formula; symmetry; case; method; remark; substitution energy [eV]
Ga2Al4N3As3; P3m1; Se substituting for As (next to 1 Al and 3 Ga), 1 in 9; DFT-PBEsol; -; -0.07
Y2RuIr3Si4; #115; tin-for-silicon substitution (site 2 of 3), 1 in 16; DFT-PBEsol; -; 1.64
D022 TaAl3; #139; antimony-for-aluminum substitution (site 1 of 2), 1 in 27; OFR2; doubtful: it includes the strain energy of another functional's geometry; 2.33
Pd2AgS3; #164; chlorine-for-sulfur substitution, 1 in 18; mBEEF; doubtful: it includes the strain energy of another functional's geometry; -0.36